Computed values

With ωB97M-V//r²SCAN+rVV10, we obtain for the reaction Mn* + 2 Cl* + 2 NH3(g) → Mn vacancy + Mn(NH2)2(g) + 2 HCl(g) at a top Mn atom (originally bonded to 5 Cl) on MnCl$_{2}$(10$\bar{1}$4) surface (A = 1.58 nm² per surface cell) (remark: r2SCAN+rVV10 missed its lab check on which materials etch) an overall reaction energy per atom removed of 5.86 eV.
Calculations on the reaction Zr* + 4 F* + 3 Ga(NMe2)3(g) → Zr vacancy + ZrF(NMe2)3(g) + 3 GaF(NMe2)2(g) at a top Zr atom (originally bonded to 6 F; already out on the surface, 6.4 Å from its lattice site) on fluorine-terminated m-ZrO$_{2}$($\bar{1}$11) with a F surface density of 18.0 nm⁻² (after surface restructuring, in a cell of 1.33 nm²) with rev-vdW-DF2//r²SCAN+rVV10 (remark: r2SCAN+rVV10 missed its lab check on which materials etch; the last uptake includes an O atom's return to its site; the surface has many rebuilt forms, and lower ones may exist; the surface is metastable, as it has a lower form) yield an overall reaction energy per atom removed of 3.34 eV.
Calculations on the reaction Hf* + 4 F* + 2 H2O(g) → Hf vacancy + HfF2(OH)2(g) + 2 HF(g) at a top Hf atom (originally bonded to 6 F) on HfF$_{4}$(100) surface (A = 1.52 nm² per surface cell) with RPBE//r²SCAN+rVV10 (remark: r2SCAN+rVV10 missed its lab check on which materials etch) yield an overall reaction energy per atom removed of 1.92 eV.
With r²SCAN+rVV10, we obtain for the reaction Zr* + 4 F* + 4 HBr(g) → Zr vacancy + ZrBr4(g) + 4 HF(g) at a top Zr atom (originally bonded to 6 F) on amorphous ZrF$_{4}$ model (A = 1.39 nm² per surface cell) (remark: this method missed its lab check on which materials etch; one site of one small amorphous model) an overall reaction energy per atom removed of 3.67 eV.
Calculations on the reaction Cu* + Cl* + CH3SH(g) → Cu vacancy + Cu(SCH3)(g) + HCl(g) at a top Cu atom (originally bonded to 3 Cl) on CuCl(110) surface (A = 1.60 nm² per surface cell) with HSE06-D3(BJ)//r²SCAN+rVV10 (remark: r2SCAN+rVV10 missed its lab check on which materials etch; the whole slab distorted, so it may not be the real surface) yield an overall reaction energy per atom removed of 3.34 eV.
Calculations on the reaction Hf* + 4 Cl* + 3 iPrOH(g) → Hf vacancy + HfCl(OiPr)3(g) + 3 HCl(g) at a top Hf atom (originally bonded to 4 O and 3 Cl) on chlorinated monoclinic HfO2(-111), with 9.2 Cl per nm² (1.31 nm² cell) with HSE06-D3(BJ)//r²SCAN+rVV10 (remark: r2SCAN+rVV10 missed its lab check on which materials etch; includes the strain of a crowded layer; may include a rearrangement of the surface) yield an overall reaction energy per atom removed of 2.43 eV.
Calculations on the etch reaction FeCl2(s) + 2 Hhfac(g) → Fe(hfac)2(g) + 2 HCl(g) of periodic bulk crystal of FeCl$_{2}$ (C2/m) with RPBE//r²SCAN+rVV10 (remark: only r2SCAN+rVV10 has a lab check's verdict) yield an overall reaction energy per atom removed of 0.28 eV.
With RPBE//r²SCAN+rVV10, we obtain for the etch reaction SnF4(s) + 2 CF3COOH(g) → SnF2(CF3COO)2(g) + 2 HF(g) of periodic bulk crystal of SnF$_{4}$ (I4/mmm) (remark: only r2SCAN+rVV10 has a lab check's verdict) an overall reaction energy per atom removed of 0.40 eV.